At the r2SCAN+rVV10 shifted to the HSE06 gap level, ordered K₀.₅Na₀.₅GaI₂ [P2/m] shows a refractive index at long wavelengths of 2.17, an electronic permittivity of 4.69, a refractive index at 589 nm of 2.29, a birefringence at long wavelengths of 0.020, a birefringence at 589 nm of 0.027 and a Abbe number of 13.
At the r2SCAN+rVV10 shifted to the HSE06 gap level, CuRe₂N₄H₁₂O₈ [P1̄] shows a refractive index at long wavelengths of 1.79, an electronic permittivity of 3.19, a refractive index at 589 nm of 1.82, a birefringence at long wavelengths of 0.019, a birefringence at 589 nm of 0.025 and a Abbe number of 33.
According to r2SCAN+U shifted to the HSE06 gap, FeLaGe₂O₇ [P2₁/c] has a refractive index at long wavelengths of 1.90, an electronic permittivity of 3.61, a refractive index at 589 nm of 1.94, a birefringence at long wavelengths of 0.087, a birefringence at 589 nm of 0.099 and a Abbe number of 30.
According to r2SCAN+U shifted to the HSE06 gap, MoAcO₃ [Imma] has a refractive index at long wavelengths of 2.31, an electronic permittivity of 5.32, a refractive index at 589 nm of 2.40, a birefringence at long wavelengths of 0.028, a birefringence at 589 nm of 0.030 and a Abbe number of 17.